[DFT-PBE] Sc₂Co₃Sb₂ [R3m]: maximum on-site magnetic moment = 0.76 Bohr magnetons, net magnetization = 0.11 T, magnitude of the spin polarisation P at the Fermi energy = 86 %, FM stabilisation energy against the most favourable competing order = 17 meV per magnetic atom
[DFT-r2SCAN] Ca₂Fe₃O₈ [P1̄]: maximum on-site magnetic moment = 2.95 Bohr magnetons, FM stabilisation energy against the most favourable competing order = -88 meV per magnetic atom
[DFT-PBE] NaNiZr2F11 [C2/m]: maximum on-site magnetic moment = 1.69 Bohr magnetons, net magnetization = 0.00 T, FM stabilisation energy against the most favourable competing order = -2 meV per magnetic atom
[r2SCAN+U+rVV10] MoTcCl₇ [C2/m]: maximum on-site magnetic moment = 2.14 Bohr magnetons, net magnetization = 0.00 T
[r2SCAN+U] Fe₂TiO₅ [Cmcm]: maximum on-site magnetic moment = 3.90 Bohr magnetons, net magnetization = 0.00 T, FM stabilisation energy against the most favourable competing order = -116 meV per magnetic atom
[r2SCAN+U+rVV10] RbMnCl₄ [P2₁/c]: maximum on-site magnetic moment = 3.78 Bohr magnetons, net magnetization = 0.29 T, FM stabilisation energy against the most favourable competing order = 2 meV per magnetic atom
[DFT-r2SCAN] ScHf2Ni9 [R-3m] (remark: the magnetic order is undecided): maximum on-site magnetic moment = 0.09 Bohr magnetons, net magnetization = 0.03 T, magnitude of the spin polarisation P at the Fermi energy = 69 %, FM stabilisation energy against the most favourable competing order = 1 meV per magnetic atom
[DFT-r2SCAN] Rb3CuCoO5 [P1]: maximum on-site magnetic moment = 2.76 Bohr magnetons, net magnetization = 0.00 T, FM stabilisation energy against the most favourable competing order = -311 meV per magnetic atom
[DFT-PBE] C15 PuRu₂: maximum on-site magnetic moment = 4.73 Bohr magnetons, net magnetization = 0.88 T, magnitude of the spin polarisation P at the Fermi energy = 53 %, FM stabilisation energy against the most favourable competing order = 25 meV per magnetic atom
[r2SCAN+rVV10] CoMnSe2 [R3m]: maximum on-site magnetic moment = 4.15 Bohr magnetons, net magnetization = 0.00 T, FM stabilisation energy against the most favourable competing order = -199 meV per magnetic atom
[DFT-r2SCAN] KCrO₂ [R3̄m]: maximum on-site magnetic moment = 2.44 Bohr magnetons, net magnetization = 0.00 T, FM stabilisation energy against the most favourable competing order = -11 meV per magnetic atom
[DFT-r2SCAN] ThZrFe4 [F-43m]: maximum on-site magnetic moment = 2.50 Bohr magnetons, net magnetization = 0.89 T, magnitude of the spin polarisation P at the Fermi energy = 15 %, FM stabilisation energy against the most favourable competing order = 14 meV per magnetic atom
[DFT-r2SCAN] CsNiPO4 [P-1]: maximum on-site magnetic moment = 1.63 Bohr magnetons, net magnetization = 0.00 T, FM stabilisation energy against the most favourable competing order = -1 meV per magnetic atom
[DFT-r2SCAN] LiTi₃C₂ [P6₃/mmc]: maximum on-site magnetic moment = 0.27 Bohr magnetons, net magnetization = 0.00 T, magnitude of the spin polarisation P at the Fermi energy = 0.0 %, FM stabilisation energy against the most favourable competing order = -10 meV per magnetic atom
[DFT-r2SCAN] Sr2GdTaO6 [I4/m] (remark: the magnetic order is undecided): maximum on-site magnetic moment = 6.83 Bohr magnetons, net magnetization = 0.57 T, FM stabilisation energy against the most favourable competing order = 0.0 meV per magnetic atom
[DFT-PBEsol] CrCoSi [P3m1]: maximum on-site magnetic moment = 1.34 Bohr magnetons, net magnetization = 0.36 T, magnitude of the spin polarisation P at the Fermi energy = 100 %
[DFT-r2SCAN] wolframite-type MnMoO₄: maximum on-site magnetic moment = 3.96 Bohr magnetons, net magnetization = 0.00 T, FM stabilisation energy against the most favourable competing order = -35 meV per magnetic atom
[r2SCAN+U] AgCoCl₄ [P2/m]: maximum on-site magnetic moment = 2.68 Bohr magnetons, net magnetization = 0.00 T, FM stabilisation energy against the most favourable competing order = -9 meV per magnetic atom
[DFT-PBEsol] Mn2P [P-62m]: maximum on-site magnetic moment = 2.28 Bohr magnetons, net magnetization = 0.29 T, magnitude of the spin polarisation P at the Fermi energy = 20 %, FM stabilisation energy against the most favourable competing order = -15 meV per magnetic atom [expt.: ordered moment = 1.68 μB (hexagonal, for Mn, 4.2 K, Mn II site)]
[DFT-r2SCAN] thiospinel CoRh2S4 [Fd-3m]: maximum on-site magnetic moment = 2.11 Bohr magnetons, net magnetization = 0.00 T, FM stabilisation energy against the most favourable competing order = -101.4 meV per magnetic atom